First-principles data

With harmonic transition-state theory on optB88-vdW//rev-vdW-DF2, we obtain for the reaction SiH2Cl* → SiHCl* + H* on Ru(0001) (remark: the same calculation in rev-vdW-DF2 missed its lab check on barriers) a log10 of the forward rate coefficient in s⁻¹ at 200 °C of 11.2, a log10 of the forward rate coefficient in s⁻¹ at 300 °C of 11.6, a log10 of the forward rate coefficient in s⁻¹ at 400 °C of 11.8 and a log10 of the backward rate constant in site⁻¹ s⁻¹ at 300 °C and unit coverages of 9.8.
With harmonic transition-state theory on optB88-vdW//rev-vdW-DF2, we obtain for C2H2(ads) → 2 CH(ads) on Mo(321) (remark: the same calculation in rev-vdW-DF2 missed its lab check on barriers) a log10 of the forward rate coefficient in s⁻¹ at 200 °C of 0.2, a log10 of the forward rate coefficient in s⁻¹ at 300 °C of 2.5, a log10 of the forward rate coefficient in s⁻¹ at 400 °C of 4.2, a log10 of the backward rate constant in site⁻¹ s⁻¹ at 300 °C and unit coverages of 2.6 and a log₁₀ of the surface reaction probability per collision from the gas phase at 300 °C of 0.0.